We ran r²SCAN with half a core hole on an O atom (neighbours Ga at 1.84 Å (which has 4 O), Ga at 1.92 Å (4 O), Ga at 1.95 Å (4 O)) in glassy Ga2O3 (quenched configuration 7, free of defects, after an energy-lowering rearrangement, broadening width 1 eV, measured ZnO peak used as the energy calibration standard) (remark: not checked against measurements; a learned potential made the glass) and found that its peak cross-section of the O K-edge absorption (1st of 3 peaks) is 1.55 Mb, its peak cross-section of the O K-edge absorption (2nd of 3 peaks) is 0.62 Mb and its peak cross-section of the O K-edge absorption (3rd of 3 peaks) is 0.55 Mb.
When an O atom (neighbours In at 2.04 Å (which has 4 O), In at 2.07 Å (5 O), In at 2.13 Å (5 O); 2.83 Å from the defect) at an O vacancy (charge +2; the missing O was bonded to 3 In; nearest metals In at 2.3 Å, In at 2.4 Å, In at 3.3 Å, In at 3.4 Å and In at 4.0 Å) in glassy In2O3 (spectrum broadened by 1 eV, photon energies calibrated using the experimental ZnO peak) is calculated with LAK with a full core hole on r²SCAN geometries (remark: not checked against measurements; a learned potential made the glass; includes a lasting rearrangement of the glass), the peak cross-section of the O K-edge absorption (1st of 3 peaks) is 1.20 Mb, the peak cross-section of the O K-edge absorption (2nd of 3 peaks) is 0.62 Mb and the peak cross-section of the O K-edge absorption (3rd of 3 peaks) is 0.48 Mb.
When an O atom (neighbours Ga at 1.89 Å (which has 4 O), Ga at 1.92 Å (4 O), Zn at 2.04 Å (4 O), Zn at 2.06 Å (4 O)) in amorphous Ga-Zn-O with Ga:Zn = 1:2 (pristine, quenched model 3, 1 eV broadening, energies calibrated against the measured ZnO peak) is calculated with r²SCAN with a full core hole (remark: not checked against measurements; a learned potential made the glass), the peak cross-section of the O K-edge absorption (the only peak) is 1.47 Mb.
We ran r²SCAN with a full core hole on an O atom (neighbours Ga at 2.00 Å (which has 5 O), In at 2.06 Å (6 O), In at 2.11 Å (6 O), In at 2.20 Å (6 O)) in amorphous In-Ga-Zn oxide (In:Ga:Zn = 3:2:1) (defect-free, quenched sample 2, 1 eV broadening, energy scale calibrated to ZnO's measured peak) (remark: not checked against measurements; a learned potential made the glass) and found that its peak cross-section of the O K-edge absorption (1st of 2 peaks) is 0.89 Mb and its peak cross-section of the O K-edge absorption (2nd of 2 peaks) is 0.87 Mb.
We ran LAK with a full core hole on r²SCAN geometries on an O atom (neighbours Ga at 1.82 Å (which has 5 O), Ga at 1.94 Å (5 O), In at 2.18 Å (6 O)) in a-InGaZnO4 (cooling rate 270 K/ps) (quenched configuration 5, free of defects, after an energy-lowering rearrangement, broadening width 1 eV, measured ZnO peak used as the energy calibration standard) (remark: not checked against measurements; a learned potential made the glass) and found that its peak cross-section of the O K-edge absorption (1st of 3 peaks) is 0.97 Mb, its peak cross-section of the O K-edge absorption (2nd of 3 peaks) is 0.85 Mb and its peak cross-section of the O K-edge absorption (3rd of 3 peaks) is 0.74 Mb.
We ran r²SCAN with half a core hole on an O atom (neighbours Zn at 1.99 Å (which has 4 O), In at 2.12 Å (5 O), In at 2.21 Å (5 O), In at 2.25 Å (6 O)) in amorphous 2:2:1 indium-gallium-zinc oxide (pristine, quenched model 5, 1 eV broadening, energies calibrated against the measured ZnO peak) (remark: not checked against measurements; a learned potential made the glass) and found that its peak cross-section of the O K-edge absorption (1st of 3 peaks) is 0.99 Mb, its peak cross-section of the O K-edge absorption (2nd of 3 peaks) is 1.42 Mb and its peak cross-section of the O K-edge absorption (3rd of 3 peaks) is 0.71 Mb.
When an O atom (neighbours Ga at 1.83 Å (which has 4 O), Ga at 1.92 Å (4 O), Ga at 1.96 Å (5 O), Zn at 2.39 Å (5 O); 3.71 Å from the defect) at an O vacancy (charge +2; the missing O was bonded to 3 Ga; nearest metals Ga at 1.9 Å, Ga at 2.6 Å, Ga at 2.8 Å, Ga at 3.0 Å and Ga at 3.0 Å) in amorphous Ga-Zn-O with Ga:Zn = 5:1 (spectrum broadened by 1 eV, photon energies calibrated using the experimental ZnO peak) is calculated with r²SCAN with half a core hole (remark: not checked against measurements; a learned potential made the glass; includes a lasting rearrangement of the glass), the peak cross-section of the O K-edge absorption (1st of 3 peaks) is 1.38 Mb, the peak cross-section of the O K-edge absorption (2nd of 3 peaks) is 0.65 Mb and the peak cross-section of the O K-edge absorption (3rd of 3 peaks) is 0.48 Mb.
We ran LAK with a full core hole on r²SCAN geometries on an O atom (of a hydroxyl; neighbours In at 2.14 Å (which has 5 O), In at 2.17 Å (6 O); H at 0.966 Å; 0.97 Å from the defect) at interstitial H (charge +1; as a hydroxyl; nearest metals In at 2.8 Å, Zn at 2.8 Å, In at 2.9 Å, Ga at 3.4 Å and In at 3.7 Å) in amorphous In-Ga-Zn oxide (In:Ga:Zn = 10:1:1) (1 eV broadening, energy scale calibrated to ZnO's measured peak) (remark: not checked against measurements; a learned potential made the glass; includes a lasting rearrangement of the glass) and found that its peak cross-section of the O K-edge absorption (1st of 4 peaks) is 1.09 Mb, its peak cross-section of the O K-edge absorption (2nd of 4 peaks) is 1.17 Mb, its peak cross-section of the O K-edge absorption (3rd of 4 peaks) is 0.69 Mb and its peak cross-section of the O K-edge absorption (4th of 4 peaks) is 0.36 Mb.
We ran r²SCAN with a full core hole on an O atom (neighbours Ga at 1.78 Å (which has 4 O), Ga at 1.79 Å (4 O)) in amorphous In-Ga oxide (In:Ga = 1:5) (defect-free, quenched sample 6, 1 eV broadening, energy scale calibrated to ZnO's measured peak) (remark: not checked against measurements; a learned potential made the glass) and found that its peak cross-section of the O K-edge absorption (1st of 4 peaks) is 0.87 Mb, its peak cross-section of the O K-edge absorption (2nd of 4 peaks) is 0.90 Mb, its peak cross-section of the O K-edge absorption (3rd of 4 peaks) is 0.83 Mb and its peak cross-section of the O K-edge absorption (4th of 4 peaks) is 0.46 Mb.
We ran r²SCAN with a full core hole on an O atom (neighbours Ga at 1.83 Å (which has 4 O), Ga at 1.87 Å (4 O), Ga at 2.18 Å (6 O); 2.01 Å from the defect) at an O vacancy (charge +2; the missing O was bonded to 2 Ga and 1 Zn; nearest metals Zn at 1.6 Å, Ga at 2.2 Å, Ga at 2.6 Å, Zn at 3.2 Å and Ga at 3.3 Å) in amorphous Ga-Zn-O with Ga:Zn = 1:1 (spectrum broadened by 1 eV, photon energies calibrated using the experimental ZnO peak) (remark: not checked against measurements; a learned potential made the glass; includes a lasting rearrangement of the glass) and found that its peak cross-section of the O K-edge absorption (1st of 2 peaks) is 0.99 Mb and its peak cross-section of the O K-edge absorption (2nd of 2 peaks) is 0.97 Mb.
When an O atom (neighbours Ga at 1.91 Å (which has 3 O), Zn at 1.94 Å (4 O), Zn at 2.11 Å (4 O), Zn at 2.13 Å (4 O); 2.37 Å from the defect) at an O vacancy (charge 0; the missing O was bonded to 2 Ga and 1 Zn; nearest metals Ga at 1.4 Å, Ga at 1.5 Å, Zn at 2.1 Å, Zn at 3.1 Å and Ga at 3.1 Å) in amorphous Ga-Zn-O with Ga:Zn = 2:1 (spectrum broadened by 1 eV, photon energies calibrated using the experimental ZnO peak) is calculated with LAK with a full core hole on r²SCAN geometries (remark: not checked against measurements; a learned potential made the glass), the peak cross-section of the O K-edge absorption (1st of 2 peaks) is 1.22 Mb and the peak cross-section of the O K-edge absorption (2nd of 2 peaks) is 0.58 Mb.
We ran LAK with a full core hole on r²SCAN geometries on an O atom (neighbours In at 2.07 Å (which has 5 O), In at 2.11 Å (7 O), In at 2.27 Å (7 O), In at 2.42 Å (6 O)) in amorphous In-Ga-O with In:Ga = 2:1 (pristine, quenched model 5, 1 eV broadening, energies calibrated against the measured ZnO peak) (remark: not checked against measurements; a learned potential made the glass) and found that its peak cross-section of the O K-edge absorption (1st of 4 peaks) is 0.87 Mb, its peak cross-section of the O K-edge absorption (2nd of 4 peaks) is 0.66 Mb, its peak cross-section of the O K-edge absorption (3rd of 4 peaks) is 0.77 Mb and its peak cross-section of the O K-edge absorption (4th of 4 peaks) is 0.50 Mb.